First-principles data

crystal	space group	method	result	observed
Al2Rh3Ti	P4/nmm	DFT (r2SCAN)	density 8.26 g/cm³; energy above competing phases 4 meV/atom; cohesive energy 5.80 eV/atom; states at Fermi level 0.26 per eV per atom	-
TaW8Sb15O48	P1	r2SCANh	density 6.96 g/cm³	-
Mn2AlSiAs4	I-4	DFT (r2SCAN)	density 4.20 g/cm³; energy above competing phases 117 meV/atom; cohesive energy 3.57 eV/atom; states at Fermi level 0.27 per eV per atom	-
MoWMgCuO8	P-1	DFT (r2SCAN)	density 6.27 g/cm³; energy above competing phases 14 meV/atom; cohesive energy 5.63 eV/atom	-
La5Al3Ti3O18	P-1	DFT (r2SCAN)	density 5.91 g/cm³; energy above competing phases 25 meV/atom; cohesive energy 6.87 eV/atom	-
Pd3ErGe2	C2/m	DFT (r2SCAN)	density 10.11 g/cm³; energy above competing phases 1 meV/atom; states at Fermi level 0.46 per eV per atom	-
Ta2Mg5Li4O12	F222	DFT (r2SCAN)	density 5.30 g/cm³; energy above competing phases 67 meV/atom; cohesive energy 5.63 eV/atom	-
Cu2Se	P-3m1	DFT-PBEsol	density 7.05 g/cm³; energy above competing phases 49 meV/atom; states at Fermi level 0.06 per eV per atom	Cu2Se (berzelianite, Fm-3m): density = 6.835 g/cm³ (X-ray)